cubic trilithium nitride; DFT-r2SCAN; magnetic moment: 0.0 μB per atom
Li$_3$B$_2$ (lithium boride) (space group #166); r²SCAN+rVV10; magnetic moment: 0.0 μB per atom